rocksalt lithium chloride in Fm-3m, No. 225, (001) biaxial strain, ε_∥ = +2%, ε_⊥ = 0 | HSE06 | theoretical band gap E_g 7.71 eV [experiment: unstrained LiCl (rock salt, Fm-3m): band gap 9.4 eV (mostly low-temperature values)]